Calculated properties

AlMe2(OiPr) adsorbed on bare Mo(110), adsorbed as the whole molecule, 0.89 per square nanometre
functional: vdW-DF2
remark: at best metastable, as a reacted form is lower in r2SCAN+rVV10
shortest bond from adsorbate O to surface Mo: 2.16 Å